HSE06 with r²SCAN's spin-orbit shift run on MgI2 on WTe2 finished: theoretical band gap Eg of WTe2 = 1.14 eV, theoretical band gap Eg of MgI2 = 4.25 eV
r²SCAN+rVV10 with HSE06 band edges run on vertical SnSb2Te4/WSTe heterostructure of monolayers finished: conduction band offset ΔEc (positive if lower in WSTe) = -1.35 eV
r²SCAN+rVV10 run on Hf2Ge(211)/TiC(100) interface finished: ideal work of separation = 3.08 J m-2, minimum distance across the interface d_min = 2.11 Å, work function difference (Hf2Ge minus TiC) = -0.339 eV
r²SCAN+rVV10 run on P63mc Al4SiC4(10-10) on P63mc ZnO(10-10) finished: ideal work of separation = 2.65 J m-2, minimum distance across the interface d_min = 1.80 Å, interface dipole Δ = -0.180 eV
r²SCAN+rVV10 run on SrNbO3(010)/ThOS(001) interface (remark: this method failed a lab check: work of separation) finished: ideal work of separation = 1.57 J m-2
r²SCAN+rVV10 with HSE06 band edges run on CaS(100) covered by La2Si2O7(001) finished: valence band offset ΔEv (positive if lower in CaS) = -1.77 eV, conduction band offset ΔEc (positive if lower in CaS) = 1.78 eV
r²SCAN+rVV10 with HSE06 band edges run on Fm-3m Cu(110) on P63/mmc YCuO2(10-10) (remark: this method failed a lab check: a barrier's change between two metals on one substrate) finished: n-type SBH = 1.90 eV, p-type SBH = 2.03 eV
DFT-r2SCAN run on KAuGa in P2_13 finished: theoretical VBM–CBM gap = 0.00 eV
r²SCAN+rVV10 run on B-type pentoxide-type Ta2O5(100) covered by Ga(010) finished: equilibrium interfacial distance d0 = 1.81 Å
r²SCAN+rVV10 run on SrGeSe2 in Pnma finished: ρ = 4.70 g/cc, E_compound − E_competing phases = 121 meV/atom, cohesive energy = 4.07 eV atom⁻¹
r²SCAN+rVV10 run on CuTe(001)/monoclinic HfO2(111) interface (remark: this method failed a lab check: work of separation) finished: ideal work of separation = 0.441 J m-2
HSE06 with r²SCAN's spin-orbit shift run on vertical CH/PtTeSe heterostructure of monolayers finished: theoretical band gap Eg of PtTeSe = 1.13 eV, theoretical band gap Eg of CH = 4.32 eV
r²SCAN+rVV10 with HSE06 band edges run on CaO2(001) covered by PbS(100) finished: valence band offset ΔEv (positive if lower in CaO2) = 2.30 eV, conduction band offset ΔEc (positive if lower in CaO2) = -2.36 eV
r²SCAN+rVV10 with HSE06 band edges run on vertical PtSSe/GaS heterostructure of monolayers (remark: this method failed a lab check: barrier for holes) finished: valence band offset ΔEv (positive if lower in PtSSe) = -0.842 eV
r²SCAN+rVV10 run on Pm-3m RbAu(110) on Fd-3m Si(111) finished: minimum distance across the interface d_min = 2.41 Å
r²SCAN+rVV10 with HSE06 band edges run on YNiBi(110) covered by NdPO4(001) (remark: 4f levels left out) finished: valence band offset ΔEv (positive if lower in YNiBi) = -5.17 eV, conduction band offset ΔEc (positive if lower in YNiBi) = 2.12 eV